When monoclinic SnGe2N4 [P21/m] is calculated with DFT-LDA, the electron effective mass is 0.24 electron masses.
When monoclinic CdSnI3Br [Cm] is calculated with rev-vdW-DF2, the electron effective mass is 0.55 electron masses.
When cubic Li4Zn4As3P [P-43m] is calculated with GGA-PBEsol, the electron effective mass is 0.08 electron masses.
We ran PBE+D3(BJ) on a two-dimensional (2D) nanosheet of trigonal ZrAsBr [P3m1] (3 layers) and found that its electron effective mass is 1.39 electron masses.
When triclinic Sn3MgO4 [P-1] is calculated with r2SCAN meta-GGA, the electron effective mass is 0.53 electron masses.
When monoclinic Bi3SbSeS2Te3 [Cm] is calculated with PBE+D3, the electron effective mass is 0.15 electron masses.
We ran vdW-DF-cx on a sheet of W2Se3Te [C2/m] (1 layer) and found that its electron effective mass is 0.45 electron masses.
When a two-dimensional (2D) nanosheet of monoclinic ordered ZrSe1.5S0.5 [Cm] (1 layer) is calculated with r2SCAN meta-GGA, the electron effective mass is 0.39 electron masses.